DFT results

When RhZrLiSi (F-43m, #216) is calculated with r²SCAN, the mh* (harmonic average over directions) is 0.914 mₑ. When TlRbSe (R3m, #160) (at the lattice parameters of RbTlS) is calculated with HSE06, the computed band gap is 1.9 eV. We ran PBEsol on Sr3Ti2SnO9 (P-3m1) and found that its bulk modulus is 175 GPa. We ran LDA on CuYOSe (P4/nmm, #129) (under 7.5 GPa) and found that its V/N is 14 A^3/atom. When Sc2Lu2N2O3 (Cm, #8) is calculated with LDA (remark: doubtful: it includes the strain energy of another functional's geometry), the formation enthalpy is -2.9 eV per atom. When Ga4Re3MnSi4 (I4mm, #107) is calculated with HSE06, the computed band gap is 0.9 eV. When CuKC2 (P4/mmm, #123) is calculated with SCAN, the effective mass of electrons is 0.52 mₑ. We ran rev-vdW-DF2 on PdPtTi6 (Pm-3, #200) and found that its density of states within about 0.2 eV of the Fermi energy is 1.327 states/eV per atom.